Simulation summary

Formula & Symmetry & Case & Method & Result \\
\hline
Ir & Fm-3m & pair of carbon interstitials, 108-site supercell, 2.85 Å apart, sharing 2 host neighbours, each C beside 6 Ir & DFT-r2SCAN & change in the relaxation volume on pairing -0.1 Å³; largest displacement of a host atom 0.14 Å; Bader charge of C -0.61 e; shortest C-Ir distance 2.01 Å \\
Cu & Fm-3m & substitutional-interstitial Ru-B pair (Ru on the Cu site), 108-site supercell, 1.91 Å apart, sharing 4 host neighbours, B beside 5 Cu & DFT-r2SCAN & change in the relaxation volume on pairing 0.7 Å³; largest displacement of a host atom 0.18 Å; Bader charge of Ru -0.33 e; shortest Ru-Cu distance 2.52 Å; displacement of Ru off the lattice site 0.11 Å; Bader charge of B -0.09 e \\
Al & Fm-3m & substitutional-interstitial Si-H pair (Si on the Al site), 108-site supercell, 3.29 Å apart, sharing 3 host neighbours, H beside 6 Al & DFT-r2SCAN & change in the relaxation volume on pairing -1.6 Å³; largest displacement of a host atom 0.04 Å; Bader charge of Si -1.65 e; shortest Si-Al distance 2.78 Å; displacement of Si off the lattice site 0.04 Å; Bader charge of H -1.42 e \\